HSE06 predicts that tetragonal ordered Sc$_{0.5}$In$_{0.5}$N [P$\bar{4}$m2] has an energy of mixing from InN and ScN in the F-43m structure of -2.482 meV/atom.